Ce4PSe3 in Cmmm was studied in hybrid DFT (HSE06), where its computed E_gap equals 0.00 eV.

Within DFT (r2SCAN), MnCoP2 in Pmc21 is found to have a computed E_gap of 0.00 eV.

RbTl2UTe4 in P2/m was studied in hybrid DFT (HSE06), where its computed E_gap equals 0.00 eV.

Within hybrid DFT (HSE06), Tl3GdI6 in C2 is found to have a computed E_gap of 3.28 eV.

YWN3 in C2/c was studied in GW (G₀W₀@r2SCAN), where its computed E_gap equals 3.51 eV.

Within hybrid DFT (HSE06), La3SnO6 in Cmc21 is found to have a computed E_gap of 0.00 eV.

Nb3SiTe6 in Pnma was studied in hybrid DFT (HSE06), where its computed E_gap equals 0.00 eV.

Mn2PaNbO8 in P1 was studied in hybrid DFT (HSE06), where its computed E_gap equals 3.13 eV.

YMg2Cu3 in P63/mmc was studied in DFT (r2SCAN), where its computed E_gap equals 0.00 eV.

Within hybrid DFT (HSE06), KNaPdF6 in P312 is found to have a computed E_gap of 4.67 eV.

Cs2Ba3Cu2Sb2S10 in C2/m was studied in hybrid DFT (HSE06), where its computed E_gap equals 2.41 eV.

Ba3Fe2TcO9 in P-3m1 was studied in r2SCAN+U, where its computed E_gap equals 0.00 eV.